{"compound": "a-InGaZnO4 (cooling rate 3 K/ps)", "system": "Zn atom (bonded to 4 O; to 5 O without the defect; 2.53 Å from the defect) at an O vacancy (charge +2; the missing O was bonded to 1 In, 1 Ga and 2 Zn; nearest metals Ga at 1.9 Å, In at 2.1 Å, Zn at 2.5 Å, Zn at 2.5 Å and In at 3.7 Å)", "method": "HSE06 on r2SCAN geometries", "remark": "such values missed their lab check; a learned potential made the glass", "⁶⁷Zn NMR quadrupolar coupling parameter C_Q [MHz]": 16.5}
{"compound": "amorphous 5:1:3 indium-gallium-zinc oxide", "system": "Zn atom (bonded to 4 O; 2.38 Å from the defect) at interstitial H (charge -1; as H on metal; nearest metals In at 2.0 Å, In at 2.0 Å, Zn at 2.4 Å, Zn at 2.8 Å and In at 3.6 Å)", "method": "LAK on r2SCAN geometries", "remark": "such values missed their lab check; a learned potential made the glass; usually not the lowest form at this charge", "⁶⁷Zn NMR quadrupolar coupling parameter C_Q [MHz]": 16.7}
{"compound": "amorphous In-Ga-Zn oxide (In:Ga:Zn = 2:1:3)", "system": "Zn atom (bonded to 4 O; 2.83 Å from the defect) at interstitial H (charge -1; as H on metal; nearest metals Zn at 1.6 Å, Zn at 1.9 Å, Zn at 2.8 Å, Zn at 3.0 Å and In at 3.1 Å)", "method": "HSE06 on r2SCAN geometries", "remark": "such values missed their lab check; a learned potential made the glass; the structure isn't a minimum in HSE06; usually not the lowest form at this charge", "⁶⁷Zn NMR quadrupolar coupling parameter C_Q [MHz]": 25.9}
{"compound": "amorphous gallium-zinc oxide (1:1 Ga:Zn)", "system": "Zn atom (bonded to 5 O; 3.05 Å from the defect) at an O vacancy (charge 0; the missing O was bonded to 2 Ga and 2 Zn; nearest metals Zn at 1.7 Å, Ga at 1.8 Å, Ga at 1.8 Å, Zn at 2.6 Å and Zn at 3.1 Å)", "method": "HSE06 on r2SCAN geometries", "remark": "such values missed their lab check; a learned potential made the glass", "⁶⁷Zn NMR quadrupolar coupling parameter C_Q [MHz]": 16.2}
{"compound": "amorphous gallium-zinc oxide (1:5 Ga:Zn)", "system": "Zn atom (bonded to 4 O at 1.94 to 2.03 Å), defect-free, quenched sample 1", "method": "r2SCAN with semicore states", "remark": "such values missed their lab check; a learned potential made the glass", "⁶⁷Zn NMR quadrupolar coupling parameter C_Q [MHz]": -22.2}
{"compound": "amorphous indium-zinc oxide (1:5 In:Zn)", "system": "Zn atom (bonded to 4 O at 1.98 to 2.13 Å), defect-free, quenched sample 1", "method": "HSE06 on r2SCAN geometries", "remark": "such values missed their lab check; a learned potential made the glass", "⁶⁷Zn NMR quadrupolar coupling parameter C_Q [MHz]": 21.5}
{"compound": "amorphous 1:3:6 indium-gallium-zinc oxide", "system": "Zn atom (bonded to 4 O at 1.94 to 2.09 Å), defect-free, quenched sample 4", "method": "DFT-r2SCAN", "remark": "such values missed their lab check; a learned potential made the glass", "⁶⁷Zn NMR quadrupolar coupling parameter C_Q [MHz]": 16.5, "quadrupolar asymmetry parameter ηQ": 0.48}
{"compound": "amorphous 2:1:1 indium-gallium-zinc oxide", "system": "Zn atom (bonded to 4 O; 2.95 Å from the defect) at an O vacancy holding one H (charge +1; as H on metal; the missing O was bonded to 2 In, 1 Ga and 1 Zn; nearest metals In at 2.1 Å, Zn at 2.2 Å, In at 2.2 Å, Ga at 2.5 Å and Zn at 3.0 Å)", "method": "LAK on r2SCAN geometries", "remark": "such values missed their lab check; a learned potential made the glass", "⁶⁷Zn NMR quadrupolar coupling parameter C_Q [MHz]": 23.3}
{"compound": "amorphous gallium-zinc oxide (1:2 Ga:Zn)", "system": "Zn atom (bonded to 4 O; 2.93 Å from the defect) at an O vacancy (charge 0; the missing O was bonded to 2 Ga and 1 Zn; nearest metals Ga at 1.6 Å, Ga at 1.6 Å, Zn at 2.9 Å, Zn at 3.4 Å and Zn at 3.4 Å)", "method": "DFT-r2SCAN", "remark": "such values missed their lab check; a learned potential made the glass; includes a lasting rearrangement of the glass", "⁶⁷Zn NMR quadrupolar coupling parameter C_Q [MHz]": 10.6, "quadrupolar asymmetry parameter ηQ": 0.48}
{"compound": "amorphous indium-zinc oxide (1:1 In:Zn)", "system": "Zn atom (bonded to 5 O; to 4 O without the defect; 2.73 Å from the defect) at interstitial H (charge -1; as a hydroxyl; nearest metals Zn at 2.4 Å, Zn at 2.6 Å, Zn at 2.7 Å, Zn at 2.7 Å and Zn at 2.9 Å)", "method": "LAK on r2SCAN geometries", "remark": "such values missed their lab check; a learned potential made the glass; it may ionize in a larger cell; metals trap two of the electrons, and in HSE06 such forms are almost never as stable as charge +1; includes a lasting rearrangement of the glass", "⁶⁷Zn NMR quadrupolar coupling parameter C_Q [MHz]": 17.3}
{"compound": "amorphous In-Ga-Zn oxide (In:Ga:Zn = 1:1:2)", "system": "Zn atom (bonded to 4 O; 3.64 Å from the defect) at an O vacancy holding two H (charge 0; as two H on metals; the missing O was bonded to 1 In, 1 Ga and 2 Zn; nearest metals In at 1.9 Å, Zn at 2.4 Å, Zn at 2.4 Å, Ga at 2.7 Å and Zn at 3.4 Å)", "method": "DFT-r2SCAN", "remark": "such values missed their lab check; a learned potential made the glass; includes a lasting rearrangement of the glass", "⁶⁷Zn NMR quadrupolar coupling parameter C_Q [MHz]": 27.0, "quadrupolar asymmetry parameter ηQ": 0.28}
{"compound": "amorphous 3:1:2 indium-gallium-zinc oxide", "system": "Zn atom (bonded to 4 O; 3.41 Å from the defect) at an O vacancy holding one H (charge +1; as H on metal; the missing O was bonded to 2 In and 2 Zn; nearest metals Zn at 1.9 Å, In at 2.1 Å, In at 2.9 Å, Zn at 3.1 Å and Ga at 3.1 Å)", "method": "HSE06 on r2SCAN geometries", "remark": "such values missed their lab check; a learned potential made the glass", "⁶⁷Zn NMR quadrupolar coupling parameter C_Q [MHz]": 17.0}